Computed values

compound, space group, functional, result
Y2Rh2Sn3, "C2/m, monoclinic", r2SCAN, C11 163 GPa; C12 77.7 GPa; C13 66.2 GPa; C22 169 GPa; C23 98.9 GPa; C33 161 GPa
CaSc3Rh4, "R-3m, rhombohedral", r2SCAN, C11 197 GPa; C12 91.3 GPa; C13 93.8 GPa; C33 178 GPa; C44 58.7 GPa; C14 7.0 GPa
C20H22N4O6, "P-1, triclinic", r2SCAN+rVV10, C44 6.7 GPa; C55 6.9 GPa; C66 6.8 GPa; C14 0.7 GPa; C15 -1.1 GPa; C16 -2.1 GPa
Sr3(BO3)As, "P63/mmc, hexagonal", r2SCAN, C11 141 GPa; C12 37.1 GPa; C13 29.0 GPa; C33 82.9 GPa; C44 33.7 GPa
cesium platinide, "P63/mmc, hexagonal", r2SCAN, C11 29.4 GPa; C12 22.5 GPa; C13 9.6 GPa; C33 19.5 GPa; C44 10.7 GPa
CrRuIr2, "Pmm2, orthorhombic", r2SCAN, C44 148 GPa; C55 199 GPa; C66 172 GPa
Li4Mn3V(PO4)4, Pm, r2SCAN+U, C44 48.6 GPa; C55 51.8 GPa; C66 40.6 GPa; C15 -0.8 GPa; C25 -2.5 GPa; C35 0.6 GPa
Ni2FeNbO6, "R3, rhombohedral", r2SCAN+U, C15 -1.4 GPa
Bi4MnS7, C2/m, r2SCAN, C11 68.5 GPa; C12 27.0 GPa; C13 20.1 GPa; C22 97.6 GPa; C23 15.9 GPa; C33 56.1 GPa
ZrSeS, "Pmn21, orthorhombic", r2SCAN+rVV10, C11 125 GPa; C12 26.9 GPa; C13 9.3 GPa; C22 125 GPa; C23 9.1 GPa; C33 33.7 GPa
RaSr2Mn2Si4O14, C2, r2SCAN+U, C46 6.5 GPa
Sc6Si2SbSe3, C2/m, r2SCAN, C11 164 GPa; C12 34.8 GPa; C13 34.8 GPa; C22 140 GPa; C23 59.6 GPa; C33 141 GPa